First-principles data

Formula; Symmetry; Method; Energy of formation [eV per atom]
Ho2S3; Pnma; r2SCAN; -2.39
Zr3Cu3Sn3H2; P-62m; r2SCAN; -0.35